Computed values

a-InGaZnO4 (cooling rate 3 K/ps), O atom (bonded to 2 In and 3 Zn; to 2 In and 2 Zn without the defect; 3.75 Å from the defect) at interstitial H (charge +1; as a hydroxyl; nearest metals Zn at 2.4 Å, Zn at 2.5 Å, In at 2.6 Å, Ga at 2.9 Å and In at 3.0 Å) / HSE06 on r2SCAN geometries (remark: such values missed their lab check; a learned potential made the glass; includes a lasting rearrangement of the glass) / ¹⁷O NMR quadrupolar coupling parameter C_Q 2.53 MHz